HISS run on Pt7In (Fm-3m), Cd substituting for In, 1 in 8 finished: density of states within about 0.4 eV of the Fermi level = 0.855 states/eV per atom
GFN1-xTB (tight binding) run on Mo2Se8TiW (Imm2), neutral Mo-on-Se antisite defect (Mo_Se) (site 4 of 4), supercell of 24 atoms finished: density of states within about 0.4 eV of the Fermi level = 0.317 states/eV per atom
HSEsol run on Sc4GeTe3 (Cmmm) finished: density of states within about 0.4 eV of the Fermi level = 0.389 states/eV per atom
PBEsol run on Al2Mo4TaW (R-3m) finished: density of states within about 0.4 eV of the Fermi level = 0.926 states/eV per atom
MS1 run on InSb2SeTe3 (Pm) finished: density of states within about 0.4 eV of the Fermi level = 0.371 states/eV per atom
r2SCAN+D3(BJ) run on Ca3CuIn3Si2 (P31m), neutral O interstitial, 27-atom cell finished: density of states within about 0.4 eV of the Fermi level = 0.249 states/eV per atom
PBEsol run on CuPt7 (Fm-3m), Pb substituting for Pt (Pb_Pt) (next to 2 Cu and 10 Pt), 3.57% Pb-doped finished: density of states within about 0.4 eV of the Fermi level = 1.081 states/eV per atom
HSE06 run on NbSi6Ti2 (C222), neutral H in an interstitial position (H_i), supercell of 36 atoms finished: density of states within about 0.4 eV of the Fermi level = 0.226 states/eV per atom
r2SCAN+D3(BJ)-ATM run on Y2Pd3RhGe4 (P-4m2), neutral Pd vacancy (4-fold site), 40-atom cell finished: density of states within about 0.4 eV of the Fermi level = 0.472 states/eV per atom
HSE06 run on Nb14PtSn (Cmmm) finished: density of states within about 0.4 eV of the Fermi level = 0.802 states/eV per atom
PBEsol run on Sn3GeSi6 (Cm) finished: density of states within about 0.4 eV of the Fermi level = 0.092 states/eV per atom
r²SCAN run on C4MoTi3 (R-3m), neutral Mo vacancy (V_Mo), supercell of 32 atoms finished: density of states within about 0.4 eV of the Fermi level = 0.246 states/eV per atom